a learned potential, on slabs that it relaxed and DFT didn't gives β-V2O5 [P21/m] an area-weighted surface energy of the Wulff shape (MLIP-relaxed slabs, no DFT relaxation) of 0.39 J m⁻², a relative area of the predominant {hkl} family on the equilibrium crystal shape (ECS), from MLIP-optimized slabs without DFT reoptimization of 51 %, a Wulff shape flatness (MLIP-relaxed slabs, no DFT relaxation) of 2.02, an elongation of the Wulff construction from slabs optimized with a machine learning interatomic potential but not with DFT of 1.71 and a Wulff shape sphericity (MLIP-relaxed slabs, no DFT relaxation) of 0.77.